First-principles data

Br-adsorbed Ge(100) (θ = 7.8 Br/nm², clean starting surface: p(2×2), buckled dimers), 1.28 nm² supercell / r²SCAN+rVV10 (remark: a rebuilt layer, which a real surface needn't reach; from a provisional projection) / ⟨ICOHP⟩ of intact Ge–Ge back bonds prior to surface modification (lifted surface Ge bearing 2 added Br) -4.64 eV / mean ICOHP of the surviving back bonds to germanium after modification, for a lifted surface germanium atom bonded to 2 of the added bromine atoms -4.64 eV